First-principles data

At the LAK level, neutral As$_\text{In}$ (site 4 of 6) in AsIn$_6$P$_3$Sb$_2$ [Pm, monoclinic] (24-atom supercell) shows a total spin moment per cell of 0.071 μ_B and a largest atomic spin magnetic moment of 0.012 μ_B.

At the DFT (LDA) level, a (101)-oriented surface of NbPd$_2$Al$_3$ intermetallic [P4/mmm, tetragonal] (d$_{slab}$ = 14.1 Å) (remark: doubtful: it includes the strain energy of another functional's geometry) shows a surface energy of 2.17 J m⁻².

At the sX-LDA level, a (100)-oriented surface of BaClO$_2$Sb [Cmcm, orthorhombic] (d$_{slab}$ = 11.6 Å) shows a calculated band gap E$_g$ of 2.45 eV.

At the DFT (r2SCAN) level, a (11$\bar{2}$0)-oriented surface of Ag$_2$BiPSr$_2$ [P3m1, trigonal] (d$_{slab}$ = 6.9 Å) shows a CBM depth below vacuum of 2.77 eV.

At the AM05 level, Sb$_\text{Si}$ in ordered Ba$_{0.5}$Ca$_{0.5}$CuSi [P$\bar{3}$m1, trigonal] (1-in-8 replacement) (remark: doubtful: it includes the strain energy of another functional's geometry) shows an energy of substitution of -0.82 eV.

At the MACE-MPA-0 (machine-learned potential) level, the (100) surface of SrAu2Al2 [I4/mmm] (4.3 Å film) shows a surface energy of 0.89 J m⁻².

According to vdW-DF3-opt2, a thin film exposing the (110) face of MgSc$_3$In$_2$ intermetallic (around 8 Å in thickness) has a DOS within ~0.2 eV of E$_F$ of 1.362 states/eV per atom.

At the r2SCAN+SOC level, Sr$_2$IrCdIn intermetallic [Cm, monoclinic] (remark: doubtful: it includes the strain energy of another functional's geometry) shows an alloy formation enthalpy from the C2/m parent compounds Sr$_2$IrCd$_2$ and Sr$_2$IrIn$_2$ of 5.580 meV atom⁻¹.

At the r2SCAN+rVV10 level, Mo$_\text{Sb}$ in Sb$_2$SnTe$_4$ [R$\bar{3}$m, rhombohedral] (1-in-8 replacement) shows a unit-cell edge length a of 4.308 Å, a lattice parameter c of 41.91 Å, a ⟨d⟩ from the doped site to its 6 NNs of 2.864 Å and a change in average atomic volume of -1.521 %.

According to AM05, neutral V$_\text{As}$ in As$_2$BaGeO$_8$ [C2/m, monoclinic] (36-atom supercell) has a total spin moment per cell of 1 μ_B and a largest atomic spin magnetic moment of 0.443 μ_B.

At the DFT-PBEsol level, S substituting for Ge in B20 RuGe [P213] (1 in 16) (remark: doubtful: the moment doesn't fit the electron count, so bands are partly filled on this k-mesh) shows a total spin moment per cell of 1.532 μ_B and a largest atomic spin magnetic moment of 0.121 μ_B.

According to r2SCAN+D3(BJ), neutral V$_\text{Ca}$ in Ca$_2$CdI$_6$ (calcium cadmium iodide) [P$\bar{3}$1m, trigonal] (27-atom supercell) has an average outward movement of the atoms coordinating the defect site of 0.028 Å and a maximum atomic displacement in the host lattice of 0.789 Å.

At the DFT (r2SCAN) level, Ga$_\text{Pb}$ in PbCdSn$_2$Te$_4$ (lead cadmium tin telluride) [P2/m, monoclinic] (1-in-4 replacement) shows an energy of substitution of 0.77 eV.

According to optB88-vdW, Sc4SbS2 [P21/m] has a DOS within ~0.4 eV of E$_F$ of 0.623 states/eV per atom.

According to DFT (r2SCAN), the (100) surface of CaMgGa3 [I-4m2] (4.2 Å film) has a surface energy of 0.87 J m⁻².

According to hybrid DFT (HSE06), neutral V$_\text{Ba}$ in Ba$_2$GaAl$_4$Si$_3$ (barium gallium aluminum silicide) [P$\bar{4}$m2, tetragonal] (relative to the pure elements, supercell of 30 atoms) (remark: doubtful: it includes the strain energy of another functional's geometry) has a formation energy E$_f$ of 2.36 eV.

At the DFT-PBEsol level, neutral V$_\text{Bi}$ (site 3 of 3) in Sc$_3$Bi$_2$Se (scandium bismuth selenide) [C2/m, monoclinic] (relative to the pure elements, supercell of 36 atoms) shows a formation energy E$_f$ of 2.58 eV.

According to DFT (r2SCAN), the (11-20) surface of RhCoNiAl3 [P3m1] (6.1 Å film) (remark: doubtful) has a surface energy of 1.98 J m⁻².

According to r2SCAN+rVV10, Cd$_\text{Al}$ in Nb$_2$Cr$_3$Al intermetallic [R$\bar{3}$m, rhombohedral] (1-in-4 replacement) has an energy of substitution of 2.47 eV.

According to DFT-PBEsol, a (001)-oriented surface of Sc$_3$Au$_2$Ga$_4$ intermetallic [C2/m, monoclinic] (d$_{slab}$ = 14.6 Å) has a surface energy of 1.20 J m⁻².

At the DFT (r2SCAN) level, neutral Al$_\text{As}$ (site 1 of 4) in Al$_5$As$_8$BGa$_2$ [Fmm2, orthorhombic] (32-atom supercell) shows a calculated largest eigenvalue gap in the neighborhood of the Fermi level of 0.585 eV and a calculated energy separation between the highest filled and lowest empty states of 0.000 eV.

At the TM level, B substituting for N (next to 6 V) in NbVN2 [P-6m2] (1 in 24) shows a DOS within ~0.4 eV of E$_F$ of 0.371 states/eV per atom.

At the DFT (r2SCAN) level, neutral Bi$_\text{i}$ in Cs$_2$SrMgBi$_2$ intermetallic [P$\bar{4}$m2, tetragonal] (relative to the pure elements, supercell of 24 atoms) shows a formation energy E$_f$ of 0.65 eV.

According to MACE-MPA-0 (machine-learned potential), FePd$_3$Pt intermetallic [Cm, monoclinic] has a transverse sound velocity v$_t$ of the polycrystalline aggregate of 2.266 km/s and a θ$_D$^el of 307.7 K.